Within PBE, Ta₂WCN₂ [Pm] is found to have a ΔH_f of -0.65 eV atom⁻¹.
When unstrained GaAs (F-43m) is measured, the band gap is 1.42 eV (300 K, bulk). Within SCAN, GaAs [F4̄3m] (at the lattice parameters of GaP) is found to have a calculated minimum direct band gap of 1.659 eV.